| Formula | Symmetry | System | Theory | Remark | Result |
|---|---|---|---|---|---|
| MoTlF6 | R-3, rhombohedral | - | DFT-LDA | - | density of states within about 0.2 eV of the Fermi energy 1.012 states/eV per atom; spin polarization around the Fermi energy 99.69 %; highest spin moment of any atom 0.790 Bohr magnetons |
| TiRuPtAl | I-4m2, tetragonal | - | rev-vdW-DF2 | - | density of states within about 0.2 eV of the Fermi energy 0.286 states/eV per atom; average vF 5.897 10⁵ m/s |
| Co4AuGa5 | P4/mmm, tetragonal | - | DFT (r2SCAN) | - | density of states within about 0.2 eV of the Fermi energy 0.401 states/eV per atom; spin polarization around the Fermi energy 23.06 %; highest spin moment of any atom 0.715 Bohr magnetons |
| LaZnGa3 | I-4m2, tetragonal | applied [100]–[001] shear of +3.6% | AM05 | - | density of states within about 0.2 eV of the Fermi energy 0.265 states/eV per atom |
| Re3Se2Te4 | P-6m2, hexagonal | - | DFT (r2SCAN) | - | density of states within about 0.2 eV of the Fermi energy 0.494 states/eV per atom; spin polarization around the Fermi energy 71.30 %; highest spin moment of any atom 0.904 Bohr magnetons |
| rutile tungsten dioxide | - | +1% equibiaxial strain in (100), other strain components zero | hybrid DFT (HSE06) | - | density of states within about 0.2 eV of the Fermi energy 0.156 states/eV per atom |
| Pt4Cu3Al | I4/mmm, tetragonal | -1% equibiaxial strain in (001) | DFT (PBEsol) | - | density of states within about 0.2 eV of the Fermi energy 0.404 states/eV per atom; energy relative to the unstrained structure 1.449 meV per atom; average in-plane normal stress (+ tensile, − compressive) -1.844 GPa |
| merenskyite (palladium ditelluride) | - | -1.5% equibiaxial strain in (10-10) | DFT-LDA | - | density of states within about 0.2 eV of the Fermi energy 0.487 states/eV per atom; average vF 6.550 10⁵ m/s; energy relative to the unstrained structure 3.318 meV per atom; average in-plane normal stress (+ tensile, − compressive) -1.565 GPa |
| half-Heusler DyAuPb | - | - | PBEsol+U | - | density of states within about 0.2 eV of the Fermi energy 2.645 states/eV per atom; average vF 0.476 10⁵ m/s; spin polarization around the Fermi energy -94.18 %; highest spin moment of any atom 4.779 Bohr magnetons |
| TiWN | P4/nmm | - | SCAN | - | density of states within about 0.2 eV of the Fermi energy 0.602 states/eV per atom |
| TiNi2Pt | P4/mmm, tetragonal | -3% equibiaxial strain in (001) | N12 | doubtful: the average over energy may be far from the value at the Fermi level itself, and can even change the other way | density of states within about 0.2 eV of the Fermi energy 0.315 states/eV per atom |
| MgNbNi2 | Fm-3m, cubic | - | PBEsol+SOC | - | density of states within about 0.2 eV of the Fermi energy 0.977 states/eV per atom |
| Os6BSi2 | P-62m, hexagonal | - | SOGGA | - | density of states within about 0.2 eV of the Fermi energy 0.617 states/eV per atom |
| ZrHg2Sb | I-4m2 | - | DFT (PBEsol) | - | density of states within about 0.2 eV of the Fermi energy 0.530 states/eV per atom; average vF 4.287 10⁵ m/s |
| RuIrCo | P3m1, trigonal | - | optB88-vdW | - | density of states within about 0.2 eV of the Fermi energy 1.092 states/eV per atom; spin polarization around the Fermi energy 1.54 %; highest spin moment of any atom 1.424 Bohr magnetons |
| WZnAl2 | I4/mmm, tetragonal | - | SCAN | - | density of states within about 0.2 eV of the Fermi energy 0.054 states/eV per atom |